When Ni9Pd2Co (P4/mmm, tetragonal) is calculated with EAM (force field) (remark: without LO-TO splitting), the highest zone-center phonon frequency is 297 cm-1.

When Pt4YCa3 (I4/mmm, tetragonal) (+0.75% axial strain in the [001] direction) is calculated with DFT (r2SCAN), the volume is 21.0 Å³/atom.

When C3H6N10Te3 (P1) (at 2 GPa) is calculated with rVV10, the volume is 11.8 Å³/atom.

When CoCr8 (I4/mmm, tetragonal) ((001) plane strained biaxially by +1.5%) is calculated with DFT-PBEsol, the density of states within about 0.2 eV of the Fermi level is 1.002 states/eV per atom, the spin polarisation near the Fermi level is 14.26 %, the largest spin moment on one atom is 1.309 μB, the energy relative to the unstrained cell is 7.568 meV/atom and the mean in-plane stress, positive in tension is 7.399 GPa.

When CoIr2Y2 (Immm, orthorhombic) (external pressure of 15 GPa) is calculated with AM05, the net magnetic moment is 0.16 μB/atom.

We ran DFT (LDA) on MgLiBN2 (I-4m2, tetragonal) and found that its hole mass (harmonic mean over directions) is 1.138 m_e, its shear modulus (Hill average) is 20.18 GPa, its Young's modulus (Hill average) is 55.98 GPa, its elastic constant C11 is 108.7 GPa and its elastic constant C12 is 55.70 GPa.

We ran DFT (r2SCAN) on NiGeF4 (C2/c, monoclinic) (external pressure of 3 GPa) and found that its volume is 12.2 Å³/atom.

We ran PET-OMat-S (machine-learned potential) on VLi3O4 (I-42m, tetragonal) and found that its bulk modulus is 65 GPa.